Simulation summary

Crystal & Space group & Theory & Result \\
\hline
AuRb₃Ge₄ & Pmmn & r2SCAN & E_form -0.32 eV/atom \\
MoLiS₂ & P1̄ & r2SCAN+rVV10 & E_form -1.16 eV/atom \\
Th₅SbTe₄ & P4/mmm & r2SCAN+rVV10 & V/N 28.4 Å³/atom \\
chalcopyrite SnCdAs₂ & - & r2SCAN+rVV10 & thermal-conductivity-weighted median phonon mean free path at room temperature from r2SCAN BTE calculations 225.0 nm; 4ph scattering rate Γ_4ph normalised by the total rate for heat-carrying modes at room temperature (BTE with r2SCAN force constants) 21.7 %; κL enhancement of the isotopically pure crystal over natural abundance at room temperature in r2SCAN with van der Waals interactions 1.3 % \\